Calculated properties

monoclinic HfO2 (#14), indium at the hafnium position, charge +1, spin 1, about C1 symmetry, nucleus: O with 2 Hf at 2.07 to 2.10 Å and 1 In at 2.08 Å, 2.77 Å from the atom with the most spin / r2SCAN on HSE06 geometries (remark: a lower, rearranged state exists; in a test radical the isotropic part was over 25% off the all-electron value) / ¹⁷O hyperfine coupling (Axx + Ayy + Azz)/3: -8.77 MHz / oxygen-17 anisotropic hyperfine constant b, defined by A∥ = a + 2b: -4.25 MHz
clean Si(001)-(2×1) under −1.5% biaxial strain, reaction C (adatom) + Si (top layer) → C (top layer) + Si (adatom) (an adatom's exchange into the top layer), 2.29 nm² supercell / r2SCAN+rVV10 (remark: not checked against measurements) / reaction energy (negative = exothermic): -0.46 eV
SiI4 adsorbed on Si(111), with one H on each top Si atom, coverage 0.87 per nm², intact / r2SCAN+rVV10 / net Bader charge of the adsorbate: 0.02 e / adsorption-induced vacuum level shift: -0.04 eV
MgO (Fm-3m), C on O's site, neutral, 2 unpaired electrons / r2SCAN + T-matrix and Boltzmann transport (remark: this method missed its lab check; leaves out scattering by the defect's spin or reorientation; the change in the bonds probably reaches beyond the atoms calculated) / defect concentration for a 10% reduction in lattice thermal conductivity at 300 K: 5.2e+19 cm^-3 / defect concentration for a 50% reduction in lattice thermal conductivity at 300 K: 7.8e+20 cm^-3